First-principles data

We ran MS-B86bl on a neutral Br interstitial in TlCdAsBr6 (P312) (27-atom cell, from the pure elements) (remark: doubtful: it includes the strain energy of another functional's geometry) and found that its E_form is 1.62 eV. We ran r2SCAN+D3(BJ)-ATM on the neutral Li interstitial (Li_i) in Ba2MgF6 (P-3m1) (27-atom cell, from the pure elements) and found that its E_form is 1.96 eV. When a neutral Hg-on-Cd antisite (Hg_Cd) (next to 2 Se and 2 Te) in Cd2HgSe2Te (Cm) (36-atom cell, from the pure elements) is calculated with DFT (r2SCAN), the E_form is 0.89 eV. We ran DFT (r2SCAN) on a neutral K interstitial (K_i) in KAs4O6Br (P6/mmm) (36-atom cell, from the pure elements) and found that its E_form is 1.32 eV.